Crystal & Symmetry & System & Theory & Remark & Net moment [μB per atom] \\
\hline
α-TiCl$_{3}$ & R$\bar{3}$ & - & rev-vdW-DF2 & - & 0.2 \\
TiTaO4 & P21/c & - & GGA-PBEsol & - & 0.1 \\
FePdP & P4/nmm & (100)-oriented surface, 10.8 Å slab & LDA & - & 0.3 \\
FeTeO3F & P21/c & (001) surface, 18.5 Å film & HSE06 & not the ground state & 0.8 \\
Zr6Fe7 & R-3m & - & r²SCAN & - & 0.8 \\
Sc$_{2}$IrCo & Fm$\bar{3}$m & (110)-oriented surface, 4.4 Å slab & HSE06 & - & 0.4 \\
Ru$_{2}$Co$_{3}$ & C2/m & (100)-oriented surface, 7.2 Å slab & r²SCAN & - & 1.7 \\
Ir2CoPt & R3m & - & vdW-DF2 & - & 0.4 \\
K$_{2}$MnHgCl$_{6}$ & P$\bar{1}$ & - & r²SCAN+rVV10 & not the ground state & 0.5 \\
W2Co3Pt4 & C2/m & - & HSE06 & - & 0.5 \\
Co2Pt2NiAl & C2/m & (010) surface, 5.5 Å film & r²SCAN & - & 0.8 \\
FeCo$_{2}$Ni$_{4}$ & R3m & - & GGA-PBEsol & - & 1.2 \\
Y2CoAg & P4/mmm & - & LDA+SOC & doubtful & 0.0 \\
FePt2Ni & - & (100) film, about 9 Å thick & r²SCAN & - & 1.2 \\
NiCo$_{2}$Ge$_{2}$ & P$\bar{6}$m2 & (11$\bar{2}$0)-oriented surface, 7.7 Å slab & HSE06 & not the ground state & 0.7 \\
FePt4Ni4 & I4/mmm & - & r²SCAN+rVV10 & - & 0.9 \\